Relaxed structures from a DFT study of these cases:
- a 2-atom Re cluster on bare rutile TiO2(110)
- a single Re adatom on bare rutile TiO2(110)
- a 3-atom Re cluster on bare rutile TiO2(110)
- a 4-atom Re cluster on bare rutile TiO2(110)
- a 5-atom Re cluster on bare rutile TiO2(110)
- a 6-atom Re cluster on bare rutile TiO2(110)

They can include metastable forms and reference structures, such as a clean host or a free molecule. Learned potentials proposed many of the starting structures, and made any amorphous part.

A slab (H12O78Re4Ti36, net moment 2.9 μB), relaxed in rev-vdW-DF2 with the first 54 atoms held:
130
Lattice="10.9719 0 0 3.3121 10.4601 0 0 0 28.6" pbc="T T F"
H 0.693 0.504 2
H 3.074 2.247 2
H 5.455 3.991 2
H 7.836 5.734 2
H 10.216 7.477 2
H 12.597 9.221 2
H 6.2 1.511 2.433
O 2.484 1.582 2.391
O 4.865 3.325 2.391
H 8.581 3.255 2.433
H 10.962 4.998 2.433
O 7.245 5.068 2.391
H 2.371 6.741 2.433
O 9.626 6.812 2.391
H 4.751 8.485 2.433
O 12.007 8.555 2.391
H 7.132 10.228 2.433
O 3.415 10.298 2.391
O 6.676 0.872 3.001
O 9.057 2.615 3.001
O 11.438 4.358 3.001
O 2.846 6.102 3.001
O 5.227 7.845 3.001
O 7.608 9.588 3.001
Ti 0 0 4.27
Ti 5.486 0 4.27
O 9.032 0.152 4.27
O 4.321 1.591 4.27
Ti 2.381 1.743 4.27
Ti 7.867 1.743 4.27
O 11.413 1.895 4.27
O 6.701 3.335 4.27
Ti 4.761 3.487 4.27
Ti 10.247 3.487 4.27
O 2.821 3.639 4.27
O 9.082 5.078 4.27
Ti 1.656 5.23 4.27
Ti 7.142 5.23 4.27
O 5.202 5.382 4.27
O 11.463 6.822 4.27
Ti 4.037 6.973 4.27
Ti 9.523 6.973 4.27
O 7.583 7.125 4.27
O 2.871 8.565 4.27
Ti 6.417 8.717 4.27
Ti 11.903 8.717 4.27
O 9.964 8.869 4.27
O 5.252 10.308 4.27
O 6.676 0.872 5.538
O 9.057 2.615 5.538
O 11.438 4.358 5.538
O 2.846 6.102 5.538
O 5.227 7.845 5.538
O 7.608 9.588 5.538
O 2.414 1.711 6.32
O 4.791 3.456 6.33
O 7.175 5.202 6.328
O 9.561 6.93 6.312
O 11.959 8.709 6.308
O 3.328 10.409 6.317
Ti 1.145 0.805 7.491
O 11.02 2.447 7.53
Ti 3.561 2.573 7.478
O 2.438 4.171 7.537
Ti 5.978 4.34 7.489
O 4.82 5.908 7.549
Ti 2.853 6.075 7.549
Ti 8.393 6.103 7.476
O 7.211 7.665 7.519
Ti 5.268 7.827 7.544
Ti 10.8 7.883 7.472
O 8.624 0.7 7.584
Ti 6.678 0.861 7.587
O 4.731 1.008 7.603
Ti 9.092 2.604 7.584
O 7.135 2.77 7.581
O 9.522 4.51 7.621
O 11.894 6.225 7.611
O 3.323 7.974 7.632
O 9.576 9.421 7.55
O 5.687 9.725 7.627
Ti 11.472 4.326 7.736
Ti 7.637 9.558 7.72
Ti 13.11 9.583 7.671
O 10.98 0.085 8.845
O 11.885 8.653 8.823
O 2.378 1.798 8.905
O 4.794 3.465 8.909
O 7.163 5.212 8.905
O 9.483 6.995 8.891
O 5.434 7.715 9.544
O 6.632 0.895 9.577
O 9.118 2.614 9.584
O 11.519 4.234 9.648
O 2.905 5.918 9.561
O 7.696 9.51 9.631
O 3.025 8.46 10.468
Ti 4.178 6.831 10.59
O 8.917 0.018 10.682
Ti 2.434 1.74 10.694
Ti 7.918 1.7 10.704
Ti 4.84 3.41 10.696
Ti 7.198 5.172 10.694
Ti 9.503 6.982 10.68
Ti 12.056 8.433 10.788
Ti 3.408 10.358 10.833
O 11.375 6.66 10.902
O 5.357 10.33 10.877
O 6.75 3.311 11.049
O 4.348 1.578 11.065
O 2.958 3.615 11.141
Ti 10.36 3.557 11.08
O 9.09 5.051 11.063
Ti 1.77 5.213 11.141
O 5.277 5.29 11.072
O 7.592 7.017 11.136
Ti 6.425 8.674 11.097
Ti 8.779 10.374 11.062
O 10.008 8.755 11.165
O 0.62 1.872 11.325
O 2.809 6.442 12.106
O 4.987 7.973 12.101
O 6.809 0.755 12.186
O 9.243 2.401 12.179
O 11.505 4.381 12.226
O 7.609 9.556 12.19
Re 3.012 8.542 12.673
Re 11.597 9.956 12.698
Re 10.343 0.915 12.971
Re 13.124 9.651 14.509

A slab (H12O78Re5Ti36, net moment 1 μB), relaxed in r2SCAN+rVV10 with the first 54 atoms held:
131
Lattice="10.9719 0 0 3.3121 10.4601 0 0 0 28.6" pbc="T T F"
H 0.693 0.504 2
H 3.074 2.247 2
H 5.455 3.991 2
H 7.836 5.734 2
H 10.216 7.477 2
H 12.597 9.221 2
H 6.2 1.511 2.433
O 2.484 1.582 2.391
O 4.865 3.325 2.391
H 8.581 3.255 2.433
H 10.962 4.998 2.433
O 7.245 5.068 2.391
H 2.371 6.741 2.433
O 9.626 6.812 2.391
H 4.751 8.485 2.433
O 12.007 8.555 2.391
H 7.132 10.228 2.433
O 3.415 10.298 2.391
O 6.676 0.872 3.001
O 9.057 2.615 3.001
O 11.438 4.358 3.001
O 2.846 6.102 3.001
O 5.227 7.845 3.001
O 7.608 9.588 3.001
Ti 0 0 4.27
Ti 5.486 0 4.27
O 9.032 0.152 4.27
O 4.321 1.591 4.27
Ti 2.381 1.743 4.27
Ti 7.867 1.743 4.27
O 11.413 1.895 4.27
O 6.701 3.335 4.27
Ti 4.761 3.487 4.27
Ti 10.247 3.487 4.27
O 2.821 3.639 4.27
O 9.082 5.078 4.27
Ti 1.656 5.23 4.27
Ti 7.142 5.23 4.27
O 5.202 5.382 4.27
O 11.463 6.822 4.27
Ti 4.037 6.973 4.27
Ti 9.523 6.973 4.27
O 7.583 7.125 4.27
O 2.871 8.565 4.27
Ti 6.417 8.717 4.27
Ti 11.903 8.717 4.27
O 9.964 8.869 4.27
O 5.252 10.308 4.27
O 6.676 0.872 5.538
O 9.057 2.615 5.538
O 11.438 4.358 5.538
O 2.846 6.102 5.538
O 5.227 7.845 5.538
O 7.608 9.588 5.538
O 2.405 1.707 6.286
O 4.787 3.468 6.258
O 7.209 5.197 6.273
O 9.547 6.934 6.294
O 11.942 8.69 6.294
O 3.337 10.434 6.299
Ti 1.258 0.839 7.433
Ti 13.103 9.526 7.443
O 8.641 0.685 7.504
O 11.037 2.443 7.532
Ti 3.667 2.651 7.477
O 2.43 4.195 7.541
Ti 6.057 4.332 7.472
O 4.782 5.936 7.499
O 7.191 7.689 7.513
Ti 10.665 7.764 7.509
O 9.569 9.42 7.494
Ti 6.718 0.82 7.567
O 4.758 1.003 7.582
Ti 9.137 2.58 7.563
O 7.148 2.737 7.566
O 9.531 4.472 7.608
Ti 2.873 6.093 7.595
Ti 8.385 6.066 7.617
O 11.904 6.234 7.598
Ti 5.293 7.781 7.57
O 3.302 7.99 7.57
O 5.68 9.729 7.574
Ti 7.638 9.578 7.663
Ti 11.496 4.333 7.767
O 7.054 5.32 8.723
O 2.351 1.744 8.82
O 4.742 3.456 8.751
O 9.567 7.031 8.815
O 11.928 8.732 8.844
O 10.97 0.015 8.86
O 6.759 0.669 9.54
O 9.186 2.449 9.528
O 5.263 7.815 9.519
O 11.596 4.302 9.639
O 2.895 6.097 9.591
O 7.661 9.511 9.561
O 6.759 3.195 10.305
O 9.131 4.998 10.26
Ti 10.944 0.078 10.641
Ti 2.343 1.726 10.604
Ti 7.903 1.716 10.627
Ti 11.929 8.702 10.634
Ti 4.854 3.259 10.684
Ti 7.233 5.075 10.674
O 4.227 1.46 10.831
O 5.223 5.228 10.784
Ti 4.094 7.099 10.826
Ti 9.699 6.795 10.942
O 7.718 7.093 10.947
Ti 6.453 8.771 10.949
O 9.074 0.092 11.044
O 2.861 3.515 10.992
Ti 10.224 3.682 11.037
Ti 1.917 5.197 11.027
O 11.677 6.859 10.971
O 2.928 8.592 11.008
O 5.216 10.294 10.966
Ti 8.859 10.338 11.029
O 11.441 1.865 11.071
O 10.094 8.811 11.077
O 6.463 1.101 12.132
O 8.952 2.626 12.106
O 5.424 7.634 12.074
O 7.642 9.505 12.115
O 3.284 5.849 12.178
O 11.485 4.59 12.277
Re 5.261 5.111 12.782
Re 7.596 6.315 12.807
Re 7.817 3.937 13.007
Re 5.789 2.805 13.101
Re 9.882 5.501 13.072

A slab (H12O78Re5Ti36, net moment 1 μB), relaxed in r2SCAN+rVV10 with the first 54 atoms held:
131
Lattice="10.9719 0 0 3.3121 10.4601 0 0 0 28.6" pbc="T T F"
H 0.693 0.504 2
H 3.074 2.247 2
H 5.455 3.991 2
H 7.836 5.734 2
H 10.216 7.477 2
H 12.597 9.221 2
H 6.2 1.511 2.433
O 2.484 1.582 2.391
O 4.865 3.325 2.391
H 8.581 3.255 2.433
H 10.962 4.998 2.433
O 7.245 5.068 2.391
H 2.371 6.741 2.433
O 9.626 6.812 2.391
H 4.751 8.485 2.433
O 12.007 8.555 2.391
H 7.132 10.228 2.433
O 3.415 10.298 2.391
O 6.676 0.872 3.001
O 9.057 2.615 3.001
O 11.438 4.358 3.001
O 2.846 6.102 3.001
O 5.227 7.845 3.001
O 7.608 9.588 3.001
Ti 0 0 4.27
Ti 5.486 0 4.27
O 9.032 0.152 4.27
O 4.321 1.591 4.27
Ti 2.381 1.743 4.27
Ti 7.867 1.743 4.27
O 11.413 1.895 4.27
O 6.701 3.335 4.27
Ti 4.761 3.487 4.27
Ti 10.247 3.487 4.27
O 2.821 3.639 4.27
O 9.082 5.078 4.27
Ti 1.656 5.23 4.27
Ti 7.142 5.23 4.27
O 5.202 5.382 4.27
O 11.463 6.822 4.27
Ti 4.037 6.973 4.27
Ti 9.523 6.973 4.27
O 7.583 7.125 4.27
O 2.871 8.565 4.27
Ti 6.417 8.717 4.27
Ti 11.903 8.717 4.27
O 9.964 8.869 4.27
O 5.252 10.308 4.27
O 6.676 0.872 5.538
O 9.057 2.615 5.538
O 11.438 4.358 5.538
O 2.846 6.102 5.538
O 5.227 7.845 5.538
O 7.608 9.588 5.538
O 2.402 1.714 6.279
O 4.81 3.479 6.268
O 7.175 5.2 6.284
O 9.552 6.953 6.287
O 11.931 8.691 6.295
O 3.336 10.432 6.292
Ti 1.257 0.848 7.432
Ti 13.091 9.537 7.43
O 8.643 0.69 7.508
O 11.028 2.438 7.503
Ti 3.672 2.66 7.472
O 2.428 4.2 7.505
O 4.79 5.943 7.549
O 7.184 7.691 7.521
Ti 10.652 7.768 7.536
O 9.565 9.418 7.517
Ti 6.698 0.827 7.605
O 4.759 1.003 7.572
Ti 9.109 2.575 7.553
O 7.15 2.74 7.574
Ti 6.027 4.335 7.565
Ti 11.491 4.333 7.615
O 9.528 4.479 7.583
Ti 2.859 6.105 7.621
Ti 8.357 6.052 7.552
O 11.891 6.233 7.563
Ti 5.28 7.797 7.575
O 3.297 7.992 7.562
O 5.684 9.739 7.558
Ti 7.628 9.575 7.663
O 0.006 0.011 8.85
O 2.362 1.739 8.812
O 4.715 3.46 8.764
O 7.143 5.296 8.753
O 9.562 6.995 8.832
O 11.926 8.734 8.842
O 6.753 0.711 9.544
O 9.187 2.472 9.52
O 5.255 7.886 9.515
O 11.581 4.268 9.554
O 2.81 6.111 9.568
O 7.645 9.528 9.573
O 6.74 3.228 10.325
O 9.181 5.014 10.532
Ti 10.955 0.042 10.631
Ti 2.39 1.729 10.599
O 5.188 5.383 10.599
Ti 11.929 8.746 10.635
Ti 7.853 1.762 10.711
Ti 7.176 5.097 10.74
Ti 4.841 3.377 10.778
Ti 10.339 3.538 10.774
Ti 4.1 7.073 10.793
O 4.229 1.471 10.878
Ti 9.67 6.903 10.91
O 9.077 0.132 11.031
O 11.437 1.856 11.031
O 2.8 3.526 10.995
Ti 1.863 5.226 11.031
O 11.645 6.898 10.995
O 7.694 7.089 11.008
O 2.908 8.602 10.99
Ti 6.421 8.77 10.979
O 10.081 8.866 11.048
O 5.219 10.299 10.997
Ti 8.796 10.38 11.012
O 6.499 1.125 12.139
O 8.956 2.735 12.076
O 11.315 4.565 12.144
O 3.239 5.834 12.134
O 5.376 7.636 12.075
O 7.641 9.512 12.129
Re 5.295 5.023 12.604
Re 7.69 6.396 12.927
Re 7.834 3.989 13.045
Re 9.882 5.685 13.126
Re 5.856 2.752 13.188

A slab (H12O78Re5Ti36, net moment 1 μB), relaxed in r2SCAN+rVV10 with the first 54 atoms held:
131
Lattice="10.9719 0 0 3.3121 10.4601 0 0 0 28.6" pbc="T T F"
H 0.693 0.504 2
H 3.074 2.247 2
H 5.455 3.991 2
H 7.836 5.734 2
H 10.216 7.477 2
H 12.597 9.221 2
H 6.2 1.511 2.433
O 2.484 1.582 2.391
O 4.865 3.325 2.391
H 8.581 3.255 2.433
H 10.962 4.998 2.433
O 7.245 5.068 2.391
H 2.371 6.741 2.433
O 9.626 6.812 2.391
H 4.751 8.485 2.433
O 12.007 8.555 2.391
H 7.132 10.228 2.433
O 3.415 10.298 2.391
O 6.676 0.872 3.001
O 9.057 2.615 3.001
O 11.438 4.358 3.001
O 2.846 6.102 3.001
O 5.227 7.845 3.001
O 7.608 9.588 3.001
Ti 0 0 4.27
Ti 5.486 0 4.27
O 9.032 0.152 4.27
O 4.321 1.591 4.27
Ti 2.381 1.743 4.27
Ti 7.867 1.743 4.27
O 11.413 1.895 4.27
O 6.701 3.335 4.27
Ti 4.761 3.487 4.27
Ti 10.247 3.487 4.27
O 2.821 3.639 4.27
O 9.082 5.078 4.27
Ti 1.656 5.23 4.27
Ti 7.142 5.23 4.27
O 5.202 5.382 4.27
O 11.463 6.822 4.27
Ti 4.037 6.973 4.27
Ti 9.523 6.973 4.27
O 7.583 7.125 4.27
O 2.871 8.565 4.27
Ti 6.417 8.717 4.27
Ti 11.903 8.717 4.27
O 9.964 8.869 4.27
O 5.252 10.308 4.27
O 6.676 0.872 5.538
O 9.057 2.615 5.538
O 11.438 4.358 5.538
O 2.846 6.102 5.538
O 5.227 7.845 5.538
O 7.608 9.588 5.538
O 0.001 0.003 6.309
O 2.383 1.749 6.287
O 4.794 3.52 6.298
O 7.12 5.218 6.3
O 9.534 6.986 6.287
O 11.915 8.726 6.308
Ti 1.228 0.9 7.438
Ti 10.682 7.842 7.437
Ti 6.683 0.876 7.549
O 4.745 1.019 7.51
Ti 9.073 2.608 7.543
Ti 3.653 2.674 7.454
O 9.511 4.505 7.517
Ti 8.274 6.05 7.458
O 11.881 6.259 7.531
O 3.283 8.011 7.522
Ti 13.116 9.576 7.473
O 5.668 9.749 7.53
O 8.625 0.712 7.556
O 11.017 2.463 7.566
O 7.134 2.757 7.577
O 2.405 4.215 7.593
Ti 11.426 4.374 7.642
O 4.784 5.964 7.599
Ti 2.828 6.106 7.555
O 7.171 7.706 7.587
Ti 5.242 7.851 7.554
O 9.551 9.425 7.567
Ti 7.602 9.615 7.623
Ti 5.961 4.37 7.68
O 2.382 1.685 8.819
O 4.751 3.397 8.792
O 7.24 5.24 8.796
O 9.6 6.956 8.818
O 11.926 8.712 8.868
O 3.318 10.448 8.87
O 6.655 0.831 9.54
O 9.118 2.614 9.539
O 11.343 4.407 9.594
O 2.738 6.241 9.57
O 5.136 7.989 9.563
O 7.592 9.706 9.585
O 5.148 5.463 10.398
Ti 2.292 1.816 10.594
Ti 4.053 6.959 10.644
Ti 9.502 7.092 10.592
Ti 7.885 1.739 10.689
O 6.733 3.369 10.663
O 2.704 3.642 10.702
O 7.634 7.267 10.69
Ti 11.946 8.717 10.654
Ti 3.308 10.436 10.655
Ti 4.68 3.595 10.817
Ti 7.065 5.38 10.832
Ti 5.502 0.013 10.974
O 9.03 0.153 10.985
O 11.349 1.865 11.019
Ti 10.233 3.478 10.995
Ti 12.495 5.232 11
Ti 6.464 8.859 10.985
O 10.023 8.93 11.014
O 4.09 1.549 11.115
O 11.474 6.917 11.066
O 2.85 8.606 11.077
O 5.165 10.335 11.052
O 9.199 5.305 11.162
O 6.497 1.185 12.14
O 8.835 2.793 12.126
O 11.421 4.334 12.137
O 7.635 9.609 12.127
O 2.965 5.806 12.213
O 5.439 7.673 12.208
Re 6.818 3.35 12.708
Re 4.681 2.414 12.992
Re 8.196 5.222 13.058
Re 4.238 4.673 13.163
Re 6.104 6.121 13.159

A slab (H12O78Re5Ti36, net moment 1 μB), relaxed in r2SCAN+rVV10 with the first 54 atoms held:
131
Lattice="10.9719 0 0 3.3121 10.4601 0 0 0 28.6" pbc="T T F"
H 0.693 0.504 2
H 3.074 2.247 2
H 5.455 3.991 2
H 7.836 5.734 2
H 10.216 7.477 2
H 12.597 9.221 2
H 6.2 1.511 2.433
O 2.484 1.582 2.391
O 4.865 3.325 2.391
H 8.581 3.255 2.433
H 10.962 4.998 2.433
O 7.245 5.068 2.391
H 2.371 6.741 2.433
O 9.626 6.812 2.391
H 4.751 8.485 2.433
O 12.007 8.555 2.391
H 7.132 10.228 2.433
O 3.415 10.298 2.391
O 6.676 0.872 3.001
O 9.057 2.615 3.001
O 11.438 4.358 3.001
O 2.846 6.102 3.001
O 5.227 7.845 3.001
O 7.608 9.588 3.001
Ti 0 0 4.27
Ti 5.486 0 4.27
O 9.032 0.152 4.27
O 4.321 1.591 4.27
Ti 2.381 1.743 4.27
Ti 7.867 1.743 4.27
O 11.413 1.895 4.27
O 6.701 3.335 4.27
Ti 4.761 3.487 4.27
Ti 10.247 3.487 4.27
O 2.821 3.639 4.27
O 9.082 5.078 4.27
Ti 1.656 5.23 4.27
Ti 7.142 5.23 4.27
O 5.202 5.382 4.27
O 11.463 6.822 4.27
Ti 4.037 6.973 4.27
Ti 9.523 6.973 4.27
O 7.583 7.125 4.27
O 2.871 8.565 4.27
Ti 6.417 8.717 4.27
Ti 11.903 8.717 4.27
O 9.964 8.869 4.27
O 5.252 10.308 4.27
O 6.676 0.872 5.538
O 9.057 2.615 5.538
O 11.438 4.358 5.538
O 2.846 6.102 5.538
O 5.227 7.845 5.538
O 7.608 9.588 5.538
O 2.391 1.725 6.319
O 4.771 3.467 6.315
O 7.147 5.206 6.303
O 9.524 6.945 6.272
O 11.961 8.73 6.262
O 3.331 10.447 6.314
Ti 8.366 6.088 7.435
Ti 10.789 7.875 7.378
Ti 1.154 0.814 7.529
Ti 3.557 2.578 7.452
O 2.423 4.18 7.546
Ti 5.962 4.335 7.468
O 11.898 6.248 7.548
O 9.568 9.432 7.535
O 8.624 0.714 7.582
O 4.735 1.023 7.558
O 11.019 2.458 7.557
Ti 9.087 2.593 7.597
O 7.134 2.776 7.563
Ti 11.468 4.36 7.576
O 9.502 4.507 7.568
O 4.819 5.937 7.553
O 7.183 7.673 7.555
Ti 5.248 7.839 7.597
O 3.302 7.98 7.595
Ti 7.64 9.581 7.577
Ti 13.143 9.591 7.591
O 5.69 9.738 7.567
Ti 6.687 0.881 7.682
Ti 2.881 6.082 7.685
O 11.873 8.68 8.723
O 9.514 6.955 8.782
O 0.035 0.006 8.859
O 2.402 1.743 8.898
O 4.773 3.479 8.882
O 7.132 5.207 8.864
O 11.511 4.366 9.532
O 7.667 9.615 9.532
O 6.627 0.959 9.579
O 9.102 2.601 9.572
O 2.944 5.993 9.579
O 5.256 7.852 9.571
Ti 9.475 6.917 10.55
O 8.847 0.041 10.642
Ti 7.125 5.194 10.642
O 2.734 8.391 10.637
Ti 11.737 8.57 10.592
Ti 2.409 1.74 10.677
Ti 4.787 3.484 10.661
O 11.349 6.738 10.844
Ti 7.998 1.791 10.918
Ti 10.352 3.632 10.866
O 9.031 5.075 10.937
O 7.588 7.044 10.946
Ti 4.144 7.052 10.916
Ti 6.612 8.741 10.87
O 9.875 8.754 10.855
Ti 14.178 10.357 10.874
Ti 5.519 0.05 10.993
O 6.696 3.338 11.048
Ti 1.734 5.215 10.995
O 4.344 1.637 11.059
O 11.51 1.936 11.103
O 2.895 3.616 11.063
O 5.228 5.344 11.053
O 5.343 10.357 11.098
O 11.483 4.384 12.079
O 7.667 9.596 12.079
O 6.861 0.619 12.207
O 9.23 2.731 12.151
O 2.682 6.325 12.206
O 5.41 7.944 12.151
Re 13.429 8.27 12.76
Re 11.959 10.277 12.762
Re 10.488 1.296 12.914
Re 4.426 9.578 12.914
Re 13.684 9.994 14.538

A slab (H12O78Re5Ti36, net moment 1 μB), relaxed in r2SCAN+rVV10 with the first 54 atoms held:
131
Lattice="10.9719 0 0 3.3121 10.4601 0 0 0 28.6" pbc="T T F"
H 0.693 0.504 2
H 3.074 2.247 2
H 5.455 3.991 2
H 7.836 5.734 2
H 10.216 7.477 2
H 12.597 9.221 2
H 6.2 1.511 2.433
O 2.484 1.582 2.391
O 4.865 3.325 2.391
H 8.581 3.255 2.433
H 10.962 4.998 2.433
O 7.245 5.068 2.391
H 2.371 6.741 2.433
O 9.626 6.812 2.391
H 4.751 8.485 2.433
O 12.007 8.555 2.391
H 7.132 10.228 2.433
O 3.415 10.298 2.391
O 6.676 0.872 3.001
O 9.057 2.615 3.001
O 11.438 4.358 3.001
O 2.846 6.102 3.001
O 5.227 7.845 3.001
O 7.608 9.588 3.001
Ti 0 0 4.27
Ti 5.486 0 4.27
O 9.032 0.152 4.27
O 4.321 1.591 4.27
Ti 2.381 1.743 4.27
Ti 7.867 1.743 4.27
O 11.413 1.895 4.27
O 6.701 3.335 4.27
Ti 4.761 3.487 4.27
Ti 10.247 3.487 4.27
O 2.821 3.639 4.27
O 9.082 5.078 4.27
Ti 1.656 5.23 4.27
Ti 7.142 5.23 4.27
O 5.202 5.382 4.27
O 11.463 6.822 4.27
Ti 4.037 6.973 4.27
Ti 9.523 6.973 4.27
O 7.583 7.125 4.27
O 2.871 8.565 4.27
Ti 6.417 8.717 4.27
Ti 11.903 8.717 4.27
O 9.964 8.869 4.27
O 5.252 10.308 4.27
O 6.676 0.872 5.538
O 9.057 2.615 5.538
O 11.438 4.358 5.538
O 2.846 6.102 5.538
O 5.227 7.845 5.538
O 7.608 9.588 5.538
O 2.393 1.723 6.32
O 4.77 3.466 6.316
O 7.146 5.206 6.305
O 9.526 6.944 6.274
O 11.958 8.727 6.265
O 3.331 10.447 6.312
Ti 8.363 6.084 7.439
Ti 10.789 7.864 7.382
Ti 1.15 0.818 7.529
Ti 3.565 2.57 7.454
O 2.424 4.178 7.549
Ti 5.949 4.351 7.469
O 9.566 9.428 7.54
O 8.625 0.715 7.588
O 4.736 1.022 7.562
O 11.02 2.458 7.559
Ti 9.07 2.603 7.596
O 7.135 2.776 7.566
Ti 11.475 4.348 7.561
O 9.503 4.508 7.567
O 4.82 5.936 7.554
O 11.897 6.245 7.553
O 7.186 7.674 7.554
Ti 5.235 7.854 7.595
O 3.304 7.98 7.6
Ti 7.648 9.565 7.56
Ti 13.131 9.603 7.588
O 5.69 9.736 7.571
Ti 6.683 0.884 7.706
Ti 2.878 6.083 7.706
O 11.874 8.68 8.728
O 9.515 6.954 8.786
O 0.032 0.008 8.861
O 2.401 1.74 8.899
O 4.773 3.477 8.883
O 7.131 5.205 8.864
O 11.509 4.362 9.537
O 7.665 9.614 9.538
O 6.633 0.959 9.583
O 9.102 2.605 9.574
O 2.944 5.997 9.583
O 5.258 7.854 9.575
O 8.85 0.041 10.647
Ti 7.118 5.189 10.645
Ti 9.472 6.913 10.554
O 2.734 8.393 10.644
Ti 11.735 8.568 10.595
Ti 2.403 1.736 10.676
Ti 4.782 3.478 10.665
Ti 10.325 3.615 10.831
O 11.346 6.737 10.85
Ti 6.585 8.721 10.831
Ti 7.977 1.773 10.938
O 9.026 5.072 10.941
Ti 4.121 7.038 10.938
O 7.584 7.042 10.948
O 9.873 8.75 10.861
Ti 14.179 10.359 10.873
Ti 5.489 0.024 11.009
Ti 1.704 5.194 11.008
O 4.34 1.634 11.057
O 11.502 1.929 11.092
O 6.691 3.338 11.055
O 2.891 3.611 11.062
O 5.225 5.339 11.06
O 5.334 10.35 11.088
O 9.229 2.715 12.148
O 11.469 4.37 12.074
O 5.397 7.947 12.149
O 7.649 9.586 12.075
O 6.854 0.618 12.208
O 2.68 6.316 12.208
Re 13.428 8.267 12.766
Re 11.958 10.274 12.767
Re 10.49 1.297 12.918
Re 4.427 9.578 12.918
Re 13.69 9.999 14.539

A slab (H12O78Re5Ti36, net moment 1.1 μB), relaxed in r2SCAN+rVV10 with the first 54 atoms held:
131
Lattice="10.9719 0 0 3.3121 10.4601 0 0 0 28.6" pbc="T T F"
H 0.693 0.504 2
H 3.074 2.247 2
H 5.455 3.991 2
H 7.836 5.734 2
H 10.216 7.477 2
H 12.597 9.221 2
H 6.2 1.511 2.433
O 2.484 1.582 2.391
O 4.865 3.325 2.391
H 8.581 3.255 2.433
H 10.962 4.998 2.433
O 7.245 5.068 2.391
H 2.371 6.741 2.433
O 9.626 6.812 2.391
H 4.751 8.485 2.433
O 12.007 8.555 2.391
H 7.132 10.228 2.433
O 3.415 10.298 2.391
O 6.676 0.872 3.001
O 9.057 2.615 3.001
O 11.438 4.358 3.001
O 2.846 6.102 3.001
O 5.227 7.845 3.001
O 7.608 9.588 3.001
Ti 0 0 4.27
Ti 5.486 0 4.27
O 9.032 0.152 4.27
O 4.321 1.591 4.27
Ti 2.381 1.743 4.27
Ti 7.867 1.743 4.27
O 11.413 1.895 4.27
O 6.701 3.335 4.27
Ti 4.761 3.487 4.27
Ti 10.247 3.487 4.27
O 2.821 3.639 4.27
O 9.082 5.078 4.27
Ti 1.656 5.23 4.27
Ti 7.142 5.23 4.27
O 5.202 5.382 4.27
O 11.463 6.822 4.27
Ti 4.037 6.973 4.27
Ti 9.523 6.973 4.27
O 7.583 7.125 4.27
O 2.871 8.565 4.27
Ti 6.417 8.717 4.27
Ti 11.903 8.717 4.27
O 9.964 8.869 4.27
O 5.252 10.308 4.27
O 6.676 0.872 5.538
O 9.057 2.615 5.538
O 11.438 4.358 5.538
O 2.846 6.102 5.538
O 5.227 7.845 5.538
O 7.608 9.588 5.538
O 2.406 1.712 6.313
O 4.79 3.454 6.294
O 7.207 5.22 6.301
O 9.529 6.925 6.301
O 11.943 8.691 6.295
O 3.346 10.437 6.314
Ti 3.626 2.616 7.439
Ti 13.092 9.549 7.443
O 8.642 0.691 7.527
Ti 1.212 0.856 7.476
O 11.028 2.428 7.519
Ti 9.075 2.583 7.539
O 2.435 4.176 7.522
Ti 11.467 4.337 7.537
Ti 6.047 4.391 7.46
O 4.807 5.933 7.499
Ti 5.237 7.824 7.527
Ti 10.672 7.777 7.457
O 9.566 9.42 7.509
Ti 7.632 9.58 7.52
Ti 6.702 0.838 7.61
O 4.761 1.027 7.576
O 7.137 2.741 7.609
O 9.525 4.481 7.613
Ti 2.879 6.072 7.581
O 11.909 6.233 7.599
O 7.184 7.686 7.574
O 3.287 7.983 7.578
O 5.675 9.736 7.571
Ti 8.355 6.087 7.657
O 4.722 3.49 8.834
O 7.075 5.221 8.797
O 9.587 7.031 8.799
O 11.916 8.778 8.84
O 0.014 0.004 8.878
O 2.385 1.733 8.88
O 5.187 7.816 9.543
O 7.642 9.639 9.535
O 6.72 0.719 9.623
O 9.171 2.445 9.588
O 11.574 4.195 9.575
O 2.99 6.016 9.596
O 9.178 4.996 10.398
Ti 4.811 3.362 10.6
Ti 10.275 3.459 10.647
O 7.651 7.15 10.61
Ti 12.035 8.64 10.605
Ti 6.422 8.74 10.617
Ti 0.028 0.011 10.658
Ti 2.367 1.726 10.659
O 6.684 3.197 10.734
O 11.636 6.805 10.692
Ti 7.253 5.094 10.801
Ti 9.645 6.823 10.792
Ti 1.837 5.215 10.939
O 4.294 1.519 11.03
Ti 7.845 1.59 10.992
Ti 4.071 6.942 10.984
O 2.962 8.57 11.021
O 5.268 10.279 10.982
Ti 8.807 10.45 11.009
O 9.132 0.102 11.087
O 11.456 1.847 11.093
O 2.849 3.531 11.06
O 5.137 5.152 11.158
O 10.214 8.815 11.259
O 2.887 6.098 12.124
O 5.539 7.528 12.133
O 7.698 9.303 12.101
O 6.673 0.826 12.154
O 8.833 2.82 12.226
O 11.354 4.59 12.21
Re 7.762 7.279 12.641
Re 6.186 5.553 12.975
Re 10.135 5.742 13.122
Re 8.197 4.393 13.157
Re 9.935 8.033 13.2
